DFT (PBEsol) predicts that off-center N on Si's site in Ru2Si (Pnma) (remark: not checked against measurements) has a formation energy relative to that of N's most stable site (extreme Ru-rich limit, where a native defect costs no energy) of 0.20 eV, a formation energy relative to that of N's most stable site (extreme Si-rich limit, where a native defect costs no energy) of 1.55 eV and a formation energy relative to that of N's most stable site (chemical potentials midway between their two extremes) of 0.87 eV. DFT (PBEsol) predicts that the Nᵢ–V(Al) complex in cubic Al₂Y (No. 227) (remark: not checked against measurements) has a formation energy relative to that of N's most stable site (extreme Al-rich limit, where a native defect costs no energy) of 2.19 eV, a formation energy relative to that of N's most stable site (extreme Y-rich limit, where a native defect costs no energy) of 1.00 eV and a formation energy relative to that of N's most stable site (chemical potentials midway between their two extremes) of 1.59 eV.